DFT results

## Sn4S3Te (Cmmm)
DFT-PBEsol results
calculated VBM–CBM gap: 0.00 eV

## Cs1 Sc1 Te2 (Ama2), lattice fixed to that of CsAlTe₂
r2SCANh results
calculated VBM–CBM gap: 2.12 eV

## Ge2 S1 Sn1 Te2 (P-3m1)
DFT-HSE06 results
calculated VBM–CBM gap: 0.00 eV

## Na2TaNbO6 (R3)
DFT-HSE06 results
calculated VBM–CBM gap: 4.26 eV

## MgSe2 (Pnnm)
GLLB-SC results
calculated VBM–CBM gap: 2.26 eV

## Cd4 S3 Te1 (Cmmm)
M06-HF results
calculated VBM–CBM gap: 5.03 eV

## Al1 Ge2 Mo2 Ni3 W1 (Pm)
DFT-HSE06 results
calculated VBM–CBM gap: 0.00 eV

## BaTi2SnO6 (P4/mmm)
DFT-HSE06 results
calculated VBM–CBM gap: 2.50 eV

## WMoSSe3 (P21/m), at 1 GPa
vdW-DF2 results
calculated VBM–CBM gap: 0.81 eV

## Hf3 S8 Zr1 (R-3m), uniaxially strained by +3.6% along [1-100], zero transverse strain
SCAN0 results
remark: doubtful: the step to a band edge, which was taken from another method's bands, may not hold here
calculated VBM–CBM gap: 2.78 eV

## Ge4 Hf3 Ni4 (Immm)
DFT-PBEsol results
calculated VBM–CBM gap: 0.00 eV

## Au1 Co3 Sn6 (R-3m)
DFT-r2SCAN results
calculated VBM–CBM gap: 0.00 eV